Computed values

compound & space group & functional & volume [Å³ per atom] \\
\hline
Co3Ni5 & Cmmm & r²SCAN & 10.6 \\